Calculated properties

## methylated amorphous SiO₂ with 2.8 Si-CH₃/nm² and 1.4 OH/nm² (model of SiOCH), reaction O-H* + RuCp2 → O-Ru(C5H5)* + CpH (RuCp2 = bis(cyclopentadienyl)ruthenium) at a full inhibitor layer of acetic acid (bound by AcOH + OH* → C2H3O2* + H2O; 0.7 per nm²), 1.45 nm² supercell, gas pressure 10 Pa
transition-state theory on ωB97M-V//r2SCAN+rVV10 results
remark: not checked against measurements; one patch of a glass that a learned potential made; the slab may have a lower form; with estimated vibrations
log₁₀ of the net reaction rate per surface site (s⁻¹) at 150 °C, side reactions ignored: -26.7
log₁₀ of the net reaction rate per surface site (s⁻¹) at 250 °C, side reactions ignored: -21.6
log₁₀ of the net reaction rate per surface site (s⁻¹) at 350 °C, side reactions ignored: -18.2

## Si(100) (2×1) reconstructed surface with every dimer atom capped by one Cl, reaction HfCl4 → HfCl3* + Cl* (opening one of the surface's Si-Si bonds), 1.18 nm² supercell, gas pressure 10 Pa
transition-state theory on ωB97M-V//r2SCAN+rVV10 results
remark: r2SCAN+rVV10 missed its lab check on sticking probabilities; a higher saddle may lie on the way; a lower path may exist; the product can fall back, so it assumes a further step that takes 1 s; the saddle covers only part of the step; with estimated vibrations
log₁₀ of the net reaction rate per surface site (s⁻¹) at 150 °C, side reactions ignored: -32.3
log₁₀ of the net reaction rate per surface site (s⁻¹) at 250 °C, side reactions ignored: -28.5
log₁₀ of the net reaction rate per surface site (s⁻¹) at 350 °C, side reactions ignored: -25.9
log₁₀ of the net reaction rate per surface site (s⁻¹) at 450 °C, side reactions ignored: -24.0

## bare W(110), reaction [C2H5O]* + Mo(NtBu)2(NMe2)2 → NMe2* + [C2H5O]Mo(NtBu)2(NMe2) (Mo(NtBu)2(NMe2)2 = bis(tert-butylimido)bis(dimethylamido)molybdenum) at a full inhibitor layer of ethanol (bound by EtOH → C2H5O* + ½ H2; 6.7 per nm²), 1.48 nm² cell, gas at 10 Pa
transition-state theory on optB88-vdW//r2SCAN+rVV10 results
remark: not checked against measurements; a higher saddle may lie on the way; an inhibitor lifts off the surface, over an unknown barrier; from a constrained structure, not a true saddle; the separated products may be too high; with estimated vibrations
log₁₀ of the net reaction rate per surface site (s⁻¹) at 150 °C, side reactions ignored: -27.7
log₁₀ of the net reaction rate per surface site (s⁻¹) at 250 °C, side reactions ignored: -23.7
log₁₀ of the net reaction rate per surface site (s⁻¹) at 350 °C, side reactions ignored: -20.9

## amorphous HfO₂ film surface with an areal OH density of 6.7/nm², reaction OH* + BuSH → SBu* + H2O (BuSH = butanethiol), 1.19 nm² supercell, gas pressure 10 Pa
transition-state theory on rev-vdW-DF2//r2SCAN+rVV10 results
remark: this method missed its lab check on sticking probabilities; a lower path may exist; one patch of a glass that a learned potential made; the product can fall back, so it assumes a further step that takes 1 s; with estimated vibrations
log₁₀ of the net reaction rate per surface site (s⁻¹) at 150 °C, side reactions ignored: -8.6
log₁₀ of the net reaction rate per surface site (s⁻¹) at 250 °C, side reactions ignored: -6.5
log₁₀ of the net reaction rate per surface site (s⁻¹) at 350 °C, side reactions ignored: -5.1
log₁₀ of the net reaction rate per surface site (s⁻¹) at 450 °C, side reactions ignored: -4.0